Simulation summary

Y2Pt3ZnGe4 in P-4m2 by r²SCAN => nearest-neighbour Pt–Ge distance 2.43 Å, nearest-neighbour Zn–Ge distance 2.55 Å, nearest-neighbour Y–Ge distance 3.12 Å
monoclinic LiSbBr₆ in C2/m, 121Sb Mössbauer spectrum by r2SCAN+rVV10 => isomeric shift of Sb referred to InSb 2.65 mm/s, Mössbauer quadrupole coupling of antimony 0.27 mm/s, principal component of the electric field gradient at the antimony site -0.62 ×10²¹ V/m², asymmetry parameter of the electric field gradient at Sb 0.44
orthorhombic YScCo₂Al in Imm2 by r²SCAN => principal component of the electric field gradient at the cobalt site 1.42 ×10²¹ V/m², asymmetry parameter of the electric field gradient at Co 0.61, size of the Co NMR quadrupolar coupling CQ 14.4 MHz, highest nuclear quadrupole resonance frequency of cobalt 2.97 MHz, principal component of the electric field gradient at the aluminum site 3.06 ×10²¹ V/m², asymmetry parameter of the electric field gradient at Al 0.75
RbZn4SbO7 in P63mc by r²SCAN => V/N 12.6 A^3/atom
orthorhombic K₄TlF₅ in Immm by r²SCAN => m*_DOS (electrons) 3.3 m₀, effective density of states in the conduction band at 300 K 1.5e+20 cm⁻³, gap to the next-higher conduction band 1.53 eV, effective mass of a hole (m*h) 1.1 m₀, DOS effective mass m*_DOS (holes) 2.5 m₀, NV (300 K) 1e+20 cm⁻³
cubic Sc₃HgO in Pm3̄m by r²SCAN => V/N 17.0 A^3/atom
orthorhombic BaIn₅ in Cmmm by r²SCAN => Ba 5p electron count per atom (filled states) 5.9, DOS-weighted average of E − EF over occupied Ba 5p states -13.67 eV, In 5s electron count per atom (filled states) 1.4, DOS-weighted average of E − EF over occupied In 5s states -4.67 eV, In 5p electron count per atom (filled states) 1.9, DOS-weighted average of E − EF over occupied In 5p states -2.73 eV
orthorhombic ordered Ta₁.₅Nb₀.₅Ru in Cmmm by r²SCAN => density of states at the Fermi level with spin-orbit coupling 0.36 per eV per atom, cohesive energy including spin-orbit coupling 7.22 eV per atom